C2SiTa2V in I4mm, No. 107, neutral tantalum vacancy defect (Va_Ta) (5-fold site), 30-atom cell | DFT (PBEsol) | DOS near EF (about ±0.4 eV) 0.355 states/eV per atom
Mg3Ru3Ga2B in P-62m | r2SCAN+SOC | DOS near EF (about ±0.4 eV) 0.502 states/eV per atom
AsAu3Ba2Sn4 in P-4m2, No. 115, neutral gold self-interstitial (Au_i), 30-atom cell | SG4 | DOS near EF (about ±0.4 eV) 0.364 states/eV per atom
1T-S2V | DFT-LDA | DOS near EF (about ±0.4 eV) 0.668 states/eV per atom | spin polarization P close to the Fermi level 1.92 % | highest spin moment of any atom 0.241 μ_B
Zr4Nb2C3N3 in C2/m, Hf substituting for Zr, 1 in 12 | vdW-DF3-opt1 | DOS near EF (about ±0.4 eV) 0.266 states/eV per atom
AgIrRu6 in P4/mmm, No. 123, neutral silver vacancy defect (VAg), 32-atom cell | r2SCAN+rVV10 | DOS near EF (about ±0.4 eV) 1.198 states/eV per atom
CsCu4Se3 in P4/mmm, No. 123, neutral cesium vacancy defect (VCs), 32-atom cell | TM | DOS near EF (about ±0.4 eV) 0.561 states/eV per atom
Sn2Te3 in R-3m, No. 166, neutral tellurium vacancy defect (VTe) (3-fold site), 35-atom cell | HSE06 hybrid DFT | DOS near EF (about ±0.4 eV) 0.408 states/eV per atom
G-phase Al12Mn | DFT (PBEsol) | DOS near EF (about ±0.4 eV) 0.296 states/eV per atom
Nb7Ta in I4/mmm, No. 139, neutral niobium vacancy defect (VNb) (site 1 of 3), 32-atom cell | HSE06 hybrid DFT | DOS near EF (about ±0.4 eV) 1.150 states/eV per atom
L12 MnNi3 in Pm-3m, Mg substituting for Mn, 11.1% Mg | r2SCAN meta-GGA | DOS near EF (about ±0.4 eV) 0.654 states/eV per atom | spin polarization P close to the Fermi level -31.61 % | cell spin magnetic moment 45.39 μ_B | highest spin moment of any atom 3.611 μ_B
B2Pt3 in R-3c, No. 167, gallium substituting for boron (GaB), 1 in 16 | HSE06 hybrid DFT | DOS near EF (about ±0.4 eV) 0.118 states/eV per atom
RuSb3Zr5 in P63/mcm, No. 193, neutral antisite ruthenium on the zirconium sublattice (RuZr) (7-fold site), 36-atom cell | DFT (PBEsol) | DOS near EF (about ±0.4 eV) 0.661 states/eV per atom
AlIrRhZn in F-43m, No. 216 | optPBE-vdW | DOS near EF (about ±0.4 eV) 0.312 states/eV per atom
Co2Si in Pnma, No. 62 | DFT (PBEsol) | DOS near EF (about ±0.4 eV) 0.994 states/eV per atom | spin polarization P close to the Fermi level -3.66 % | highest spin moment of any atom 0.287 μ_B
Nb2Pd9Pt in P4/mmm, No. 123 | r2SCAN meta-GGA | DOS near EF (about ±0.4 eV) 0.461 states/eV per atom
C4HfSi2Ta in P3m1, No. 156, nitrogen substituting for carbon (NC) (next to 3 Hf and 1 Ta), 6.25% N | HSE06 hybrid DFT | DOS near EF (about ±0.4 eV) 0.187 states/eV per atom
CuGa3Hf3 in C2/m, No. 12 | HSE06 hybrid DFT | DOS near EF (about ±0.4 eV) 0.441 states/eV per atom
Hf5ScSi4 in P4/m, No. 83 | HSE06 hybrid DFT | DOS near EF (about ±0.4 eV) 0.536 states/eV per atom
HfNi4Al3 in P4/mmm | MS0 | DOS near EF (about ±0.4 eV) 0.512 states/eV per atom
purple plague (Al2Au) in Fm-3m, No. 225, lead substituting for gold (PbAu), 1 in 16 | MVS (remark: doubtful) | DOS near EF (about ±0.4 eV) 0.278 states/eV per atom
Ge7V10 in P-31m, No. 162 | HSE06 hybrid DFT | DOS near EF (about ±0.4 eV) 0.500 states/eV per atom
Al8Mo3 in C2/m, No. 12, gallium substituting for aluminum (GaAl) (site 4 of 4), 1 in 24 | SOGGA11 (remark: doubtful: the average over energy may be far from the value at the Fermi level itself, and can even change the other way) | DOS near EF (about ±0.4 eV) 0.190 states/eV per atom
Mg2Y in I41/amd, No. 141, tantalum substituting for yttrium (TaY), 1 in 8 | HSE06 hybrid DFT | DOS near EF (about ±0.4 eV) 0.689 states/eV per atom
FePPd in P4/nmm, No. 129, antimony substituting for phosphorus (SbP), 1 in 8 | HSE06 hybrid DFT (remark: doubtful: the cells may be in different spin or electronic states, so their differences needn't come from the stated change) | DOS near EF (about ±0.4 eV) 0.352 states/eV per atom
FeNi5 in Amm2, No. 38 | r2SCAN+rVV10 | DOS near EF (about ±0.4 eV) 0.986 states/eV per atom | spin polarization P close to the Fermi level -70.16 % | highest spin moment of any atom 3.019 μ_B
AgGa4Zn7 in P-3m1, No. 164, neutral gallium vacancy defect (VGa) (site 2 of 2), 48-atom cell | HSE06 hybrid DFT | DOS near EF (about ±0.4 eV) 0.275 states/eV per atom
CaRh6As4 in P-6m2, Sn substituting for As (9-fold site), 1 in 12 | HSE06 hybrid DFT | DOS near EF (about ±0.4 eV) 0.353 states/eV per atom
TiMn3Co4 in Im-3m | DFT (PBEsol) | DOS near EF (about ±0.4 eV) 0.638 states/eV per atom | spin polarization P close to the Fermi level 58.26 % | highest spin moment of any atom 2.759 μ_B | excess enthalpy over a mechanical mixture of Pm-3m TiCo and Pm-3m MnCo -55.83 meV atom⁻¹
T′-phase CuLa2O4, scandium substituting for copper (ScCu), 1 in 5 | DFT (PBEsol) | DOS near EF (about ±0.4 eV) 0.090 states/eV per atom
Ca4Ag3Ge in R-3m, neutral Ag-on-Ge antisite, 32-atom cell | r2SCAN meta-GGA | DOS near EF (about ±0.4 eV) 0.452 states/eV per atom
BiIn in P4/nmm, No. 129, sulfur substituting for bismuth (SBi), 1 in 16 | DFT (PBEsol) | DOS near EF (about ±0.4 eV) 0.354 states/eV per atom